Simulation summary

PbBi6Te10 [R-3m]
functional: r2SCAN+rVV10
high-frequency edge of the phonon DOS: 145 cm^-1
average phonon frequency: 81 cm^-1
Debye temperature from the first moment of the phonon density of states: 156 K
width of the widest forbidden frequency range between phonon bands: 0 cm^-1
ZPE: 15.1 meV atom⁻¹
c$_{v}$ at 298 K: 0.153 J/(g K)